amorphous GaZnO_x (Ga/Zn = 1/1), Zn atom (bonded to 4 O; 2.82 Å from the defect) at an O vacancy holding two H (charge 0; as two H on metals; the missing O was bonded to 1 Ga and 2 Zn; nearest metals Ga at 1.8 Å, Zn at 2.0 Å, Zn at 2.1 Å, Zn at 2.8 Å and Zn at 3.7 Å)
functional: LAK on r2SCAN geometries
remark: such values missed their lab check; a learned potential made the glass
quadrupole coupling C_Q of ⁶⁷Zn: 27.3 MHz

amorphous Si3N4 with 4.3 NH2 and 4.3 NH per nm², etch step (*N)Si(OH)3 + H2O(g) → *NH + Si(OH)4(g) (H2O breaking the last Si-N back bond, with a neighbouring group of the surface as the proton's relay; once the site has reacted with 2 H2O), at the Si that starts bonded to O at 1.63, O at 1.64, O at 1.64 and N at 1.71 Å, whose 1.71 Å bond breaks, 1.16 nm² cell
functional: r2SCAN+rVV10
remark: one patch of a glass that a learned potential made; one site of one small amorphous model; the surface is metastable, as it has a lower form
zero-point correction to the activation barrier (from the adsorbed state): -0.15 eV
zero-point correction to the transition-state energy (relative to the separated reactants): -0.04 eV
zero-point correction to the adsorption energy before reaction: 0.11 eV

wurtzite AlN, Li_Al-Y_Al, charge -1, spin 1/2, about Cs symmetry, nucleus: N with 3 Al at 1.82 to 1.84 Å and 1 Li at 1.95 Å, 3.08 Å from the atom with the most spin, mean of 2 alike
functional: PBEsol on HSE06 geometries
remark: the sign means little, as η is near 1
quadrupole coupling eQVzz/h of ¹⁴N: -0.41 MHz

Si3Ge (space group P-4m2) with 12.5% of the Ge atoms replaced by Pb (1.5×10²¹ cm⁻³), ordered alloy, periodic array of neutral dopants, at the undoped r2SCAN lattice, site symmetry -42m
functional: r2SCAN meta-GGA
remark: not checked against measurements
mean nearest-neighbor distance of Pb: 2.571 Å
displacement of Pb from the lattice site: 0.00 Å
mean nearest-neighbor distance of the replaced atom in the undoped host: 2.396 Å

amorphous InGaO_x (In/Ga = 1/2), O atom (bonded to 2 In and 2 Ga; to 1 In and 2 Ga without the defect; 2.00 Å from the defect) at an O vacancy with one H 3.6 Å away (charge -1; as H on metal; the missing O was bonded to 1 In and 2 Ga; the metals nearest to the vacant site are In at 1.5 Å, Ga at 1.7 Å, In at 2.5 Å, Ga at 3.0 Å and Ga at 3.3 Å)
functional: r2SCAN meta-GGA
remark: not checked against measurements; a learned potential made the glass; metals trap two of the electrons, and in HSE06 such forms are almost never as stable as charge +1; without the cell's charged background, about 0.2 eV higher per unit of positive charge; with the core hole its sign may differ
initial-state O 1s binding-energy shift (relative to its element's mean in the defect-free film): 0.23 eV
initial-state O 1s binding-energy shift (relative to the same atom without the defect): 0.46 eV

SiHCl3 on the Si-terminated (110) surface of Mo3Si precovered with 8.9 C/nm², 1.35 nm² cell
functional: rev-vdW-DF2
remark: this method missed its lab check on clean surfaces; the surface itself rearranges; may include a further rebuilding of the surface; it binds differently on the clean surface
change in adsorption energy from the clean surface (positive if weaker): 0.00 eV

bulk GaN (P63mc) in which bismuth occupies 6.25% of the nitrogen positions (impurity density 2.7×10²¹ cm⁻³), periodic array of neutral dopants, at the undoped r2SCAN lattice, no spin-orbit coupling
functional: HSE06 on r2SCAN geometries
remark: not checked against measurements
theoretical mean energy of the second-lowest Bi p level in the gap (above the valence band edge): 2.44 eV
theoretical bottom of the second-lowest Bi p level in the gap (above the valence band edge): 2.43 eV
theoretical top of the second-lowest Bi p level in the gap (above the valence band edge): 2.46 eV
filling of the second-lowest Bi p level in the gap: 100 %
share on Bi of the second-lowest Bi p level in the gap: 38 %

initially bare Si(100), with buckled dimers (p(2×2)), after adsorbing 3.4 S per nm², removal of one surface atom as Si(g), 1.18 nm² cell
functional: rev-vdW-DF2//r2SCAN+rVV10
remark: not checked against measurements; a rebuilt layer, which a real surface needn't reach; an upper bound
removal energy (at the easiest site found, with any ligands taken from the surface): 5.96 eV

clean (110)-oriented In0.5Ga0.5As surface, Si atom (in Cl3Si; bonded to 3 Cl, and to As of the surface) of reacted SiCl4 (split into Cl3Si (on As) and Cl (on Ga)), coverage 0.69 per nm²
functional: HSE06 ΔSCF on r2SCAN+rVV10 geometries
remark: its lab check passed, but had no case like this; the alloy is an ordered stand-in; other products may be lower
core-level Si 2p3/2 binding energy (from the vacuum level of the adsorbate-free surface, calibrated to one measured line): 107.76 eV

4H-SiC, As_Si-Mg_Si, 4H polytype, charge 0, spin 1/2, on the quasi-cubic site of Si and the quasi-cubic site of Si, about C1 symmetry, nucleus: Si with 4 C at 1.87 to 1.89 Å, 1.87 Å from the atom with the most spin
functional: DD-PBE0 on HSE06 geometries
net spin on the atom (in its Voronoi cell): 0.007 electrons

wurtzite GaN in P63mc, Cd on Ga's site next to P on N's site, charge 0, spin 1/2, about Cs symmetry, nucleus: P with 3 Ga at 2.22 to 2.23 Å and 1 Cd at 2.42 Å, part of the defect and with the most spin
functional: HSE06 hybrid DFT
remark: the isotropic part lacks core polarization
isotropic ³¹P hyperfine coupling a: 115 MHz
axial ³¹P hyperfine coupling b (A∥ = a + 2b): 198 MHz

Cl-doped amorphous In-Zn-O (one Cl_O, In:Zn = 1:2), at an O site originally bonded to Zn at 1.92 Å, Zn at 1.99 Å, Zn at 2.08 Å, In at 2.10 Å
functional: HSE06 (relaxed in HSE06)
remark: a learned potential made the glass; not checked against measurements; one site in one model
Fermi level, counted upwards from the conduction band minimum, at which the ion takes two electrons and parts into a neutral O vacancy and a distant ion (charge +1): 0.54 eV

adsorbate-free Ag(111) surface, ordered monolayer of the alkyne C12H5F17 (R-C≡CH → RCC* + ½ H2, R = 1H,1H,2H,2H-perfluorodecyl), 3.47 molecules per nm², 1 per cell
functional: rev-vdW-DF2
remark: not checked against measurements
reaction energy per molecule (from the uncoated surface and the gas, negative if favourable): -0.74 eV
reaction energy per area (from the uncoated surface and the gas, negative if favourable): -2.6 eV/nm²
work function of the uncoated surface: 4.76 eV

N substituting for Si near the interface between Si4O5N2 and Si(001), 7.3 Å into the Si from interface 1
functional: HSE06 hybrid DFT
remark: one site in one model; this method missed its lab check
transition level above valence band of Si (+1/0): 0.21 eV
transition level above valence band of Si (0/-1): 0.90 eV

amorphous multicomponent oxide with In, Ga and Zn cations in a mole ratio of 1:1:2, In atom (with a share of the trapped electrons; neighbours O at 2.15, 2.24, 2.25 and 2.37 Å; nearest metal Ga at 2.76 Å; 2.87 Å from the defect) at interstitial H (charge -1; as a hydroxyl; nearest metals Zn at 2.4 Å, In at 2.6 Å, In at 2.7 Å, Ga at 2.9 Å and Zn at 2.9 Å)
functional: r2SCAN meta-GGA
remark: not checked against measurements; a learned potential made the glass; it may ionize in a larger cell; metals trap two of the electrons, and in HSE06 such forms are almost never as stable as charge +1; includes a lasting rearrangement of the glass; without the cell's charged background, about 0.2 eV higher per unit of positive charge; with the core hole its sign may differ
initial-state In 1s binding-energy shift (relative to its element's mean in the defect-free film): 0.26 eV
initial-state In 1s binding-energy shift (relative to the same atom without the defect): 0.21 eV

amorphous In-Ga-Zn oxide (In:Ga:Zn = 2:1:2), O atom (bonded to 1 In, 1 Ga and 1 Zn; 3.59 Å from the defect) at interstitial H (charge +1; as a hydroxyl; nearest metals In at 2.6 Å, In at 2.7 Å, Ga at 2.7 Å, In at 2.8 Å and In at 3.0 Å)
functional: LAK on r2SCAN geometries
remark: such values missed their lab check; a learned potential made the glass
quadrupole coupling C_Q of ¹⁷O: 5.49 MHz